{"compound": "a-SiO₂ (4.1 OH/nm²)", "system": "reaction OH* + PhCOOH → C7H5O2* + H2O (PhCOOH = benzoic acid), at a gas pressure of 10 Pa, in a 1.45 nm² simulation cell", "method": "transition-state theory on ωB97M-V//r2SCAN+rVV10", "remark": "r2SCAN+rVV10 missed its lab check on sticking probabilities; an unconfirmed saddle; one patch of a glass that a learned potential made; the slab has a lower form; with estimated vibrations", "Arrhenius E_a of the reaction from the adsorbed state at 250 °C [eV]": 1.23, "decadic logarithm of the rate coefficient in s⁻¹ for reaction out of the adsorbed state at 250 °C": 2.6, "log k_b (base 10, backward reaction, s⁻¹) at 250 °C": 5.9, "log10 of the reactive uptake coefficient at 250 °C": -3.8}